DFT results

Q: What does r²SCAN give for Ta substituting for Rh at the Σ5 (310)[001] symmetric tilt grain boundary in CsCl-type RhAl (most stable site, one solute atom per 0.84 nm²)?
A: The distance from the Ta solute to the nearest Al atom is 2.72 angstrom, the distance from the Ta solute to the nearest Rh atom is 2.79 angstrom, the Hirshfeld-projected local moment on the Ta impurity atom is 0.29 Bohr magnetons and the V_Voronoi of the Ta solute is 16.4 Å³.